formula	space group	system	method	remark	result
lanthanum yttriate	P3m1, trigonal	with the lattice vectors of LaScO<sub>3</sub>	DFT (PBE)	without LO-TO splitting	maximum zone-center phonon frequency (no LO-TO splitting) 504 1/cm
PtNiPdFe	P4/mmm, tetragonal	(001) plane strained biaxially by -2.4%	DFT (PBEsol)	-	electronic DOS in a window of about ±0.2 eV centered on the Fermi energy 0.941 states/eV per atom; spin polarisation in the vicinity of the Fermi level -60.25 %; largest atomic spin magnetic moment 3.074 μ_B; strain energy per atom 14.62 meV atom⁻¹; average in-plane normal stress (+ tensile, − compressive) -7.774 GPa